DFT results

Zr2N2O (P2_1/m, no. 11), ε_biax = -3% in the (001) plane / PET-MAD-S 1.6 (machine-learned potential) / energy relative to the unstrained cell: 31.13 meV/atom / mean in-plane stress, positive in tension: -13.30 GPa
Rh2O3(II)-type indium oxide, uniaxially strained by -2.4% along [001] / DFT-PBEsol / energy relative to the unstrained cell: 4.561 meV/atom / uniaxial stress, positive in tension: -4.686 GPa
WTi3Si2Ge2 (Pm, no. 6), ε_biax = -3.6% in the (001) plane / PET-OMat-S (machine-learned potential) / energy relative to the unstrained cell: 34.01 meV/atom / mean in-plane stress, positive in tension: -11.19 GPa
Ba2TiSnO6 (P4/mmm, no. 123), ε_biax = -2.4% in the (100) plane / rigid-ion Morse (force field) / energy relative to the unstrained cell: 13.76 meV/atom / mean in-plane stress, positive in tension: -7.139 GPa
alpha-quartz silica, +3% equibiaxial strain in (0001), other strain components zero / r²SCAN+D3(BJ)-ATM / energy relative to the unstrained cell: 6.507 meV/atom / mean in-plane stress, positive in tension: 2.594 GPa
In3GaO6 (R3, no. 146), uniaxially strained by +2.4% along [0001] / DFT-PBE / energy relative to the unstrained cell: 3.407 meV/atom / uniaxial stress, positive in tension: 4.106 GPa
SnPtCo2O4 (C2/m, no. 12), +1.6% equibiaxial strain in (001), other strain components zero / PET-OMAD-S (machine-learned potential) / energy relative to the unstrained cell: 8.151 meV/atom / mean in-plane stress, positive in tension: 7.299 GPa
6H-silicon carbide, +2.4% equibiaxial strain in (11-20), other strain components zero / Tersoff (force field) / energy relative to the unstrained cell: 20.40 meV/atom / mean in-plane stress, positive in tension: 12.51 GPa
Ca3Hf3Al2C2 (P-4m2, no. 115), +1% [110] uniaxial strain, lateral dimensions fixed / MACE-MPA-0 (machine-learned potential) / energy relative to the unstrained cell: 1.086 meV/atom / uniaxial stress, positive in tension: 1.695 GPa
MgZnSiGeO6 (R3, no. 146), uniaxially strained by +1% along [0001] / rigid-ion Morse (force field) / energy relative to the unstrained cell: 0.901 meV/atom / uniaxial stress, positive in tension: 3.050 GPa
Na2Sb2TeSe3 (Pm, no. 6), ε_biax = -1% in the (001) plane / DFT-PBEsol / energy relative to the unstrained cell: 1.449 meV/atom / mean in-plane stress, positive in tension: -0.784 GPa
Au5Ag2 (R-3m), -1.5% biaxial strain in the (0001) plane / EAM (force field) / energy relative to the unstrained cell: 5.341 meV/atom / mean in-plane stress, positive in tension: -3.508 GPa
C15 NbCr2, ε_biax = +1% in the (111) plane / PET-OMat-S (machine-learned potential) / energy relative to the unstrained cell: 2.256 meV/atom / mean in-plane stress, positive in tension: 2.577 GPa
ZrGeSi2O8 (I-4, no. 82), ε_biax = +1.5% in the (001) plane / SevenNet-0+D3(BJ) (machine-learned potential) / energy relative to the unstrained cell: 5.143 meV/atom / mean in-plane stress, positive in tension: 5.820 GPa
defect chalcopyrite CdAl2Te4, +2% [100] uniaxial strain, lateral dimensions fixed / MACE-MPA-0 (machine-learned potential) / energy relative to the unstrained cell: 1.720 meV/atom / uniaxial stress, positive in tension: 0.790 GPa
MnCo7 (Cmm2, no. 35), uniaxially strained by +2% along [100] / MACE-MPA-0 (machine-learned potential) / energy relative to the unstrained cell: 2.555 meV/atom / uniaxial stress, positive in tension: 3.589 GPa
CdZnSSe (Pmm2, no. 25), ε_biax = +2% in the (010) plane / DFT-PBE / energy relative to the unstrained cell: 5.462 meV/atom / mean in-plane stress, positive in tension: 1.896 GPa
Ag2Cd (Immm, no. 71), ε_biax = -1.2% in the (001) plane / DFT-PBE (remark: doubtful) / energy relative to the unstrained cell: 2.075 meV/atom
Ta5TiC6 (C2/m, no. 12), +2.4% equibiaxial strain in (001), other strain components zero / SevenNet-0 (machine-learned potential) / energy relative to the unstrained cell: 25.81 meV/atom / mean in-plane stress, positive in tension: 14.83 GPa
germanium difluoride (Pnma, no. 62), ε_biax = +1.5% in the (001) plane / MACE-MPA-0+D3(BJ) (machine-learned potential) / energy relative to the unstrained cell: 0.756 meV/atom / mean in-plane stress, positive in tension: 0.453 GPa
In4GaP4As (Cm), -2% biaxial strain in the (001) plane / SevenNet-l3i5 (machine-learned potential) / energy relative to the unstrained cell: 6.918 meV/atom / mean in-plane stress, positive in tension: -2.140 GPa
lithium (Fm-3m, no. 225), ε_biax = +2% in the (111) plane / MEAM (force field) / energy relative to the unstrained cell: 1.450 meV/atom / mean in-plane stress, positive in tension: 0.523 GPa
MoAg (P4/mmm), -1.2% biaxial strain in the (001) plane / DFT-PBEsol (remark: doubtful) / energy relative to the unstrained cell: 5.796 meV/atom
Na3As-type sodium antimonide, uniaxially strained by +1% along [1-100] / DFT-r2SCAN / energy relative to the unstrained cell: 0.240 meV/atom / uniaxial stress, positive in tension: 0.363 GPa